- Rh (Fm-3m), cleavage through a sheet of Co on Rh sites in the (111) plane, 4.0 Co per nm² or 1 per 4 primitive cells of the plane, neutral cell, cut between atomic planes 2.19 Å apart, with Co on the relaxed surface after cleaving: r2SCAN (remark: r2SCAN probably overstates the clean faces' magnetism) work function (of the face with Co) 4.99 eV
- cubic Ni (nickel) (No. 225), (354) facet, vicinal to (111), no surface reconstruction: LDA on rescaled PBEsol geometries (remark: not checked against measurements) work function 5.23 eV [experiment: Ni (Fm-3m): work function 4.96 eV (average value)]